Calculations on a neutral Na-on-Bi antisite (11-fold site) in CsNa5Bi2 (P3m1) (32-atom cell, from the pure elements) with AM05 (remark: doubtful: it includes the strain energy of another functional's geometry) yield a defect formation energy of 1.95 eV. With GGA-PBEsol, we obtain for Mg2Cd8S6TeSe3 (Pm) a hole mass (harmonic mean over directions) of 0.432 m_e and an energy of mixing from MgCd4S3Se2 and MgCd4S3Te2 in the R3m structure of 5.770 meV/atom. With GGA-PBEsol, we obtain for a (101) slab of Nb5W4Al (#123) (12.7 Å thick film) a theoretical band gap of 0.00 eV. Calculations on La2AsSe (#141) with r2SCAN meta-GGA yield a lattice constant a of 6.147 Å and a lattice constant c of 12.33 Å.